ScLuS2BrCl (Pmm2, No. 25) was studied in DFT-LDA, where its ΔE_f equals -2.17 eV per atom.
aluminum trichloride (R-3, No. 148) (at 6 gigapascals) was studied in HSE06+D3, where its relative change in volume ΔV/V_0 equals -17.70 %.
Within r2SCAN+D3(BJ), Ag2CaGeS4 (I222, No. 23) (remark: doubtful) is found to have a static dielectric constant of 14.3.
Within r²SCAN, AlB2N3 (Imm2, No. 44) (under uniaxial strain of -0.5% in the [010] direction) is found to have a minimum optical phonon frequency ω_min at the Γ point (imaginary modes negative) of 366.7 cm⁻¹, a mean phonon thermal conductivity κ_ph at a temperature of 300 K of 147.4 W/m-K and an isotopically pure lattice thermal conductivity κ_pure at 300 K, averaged over x, y and z of 156.9 W/m-K.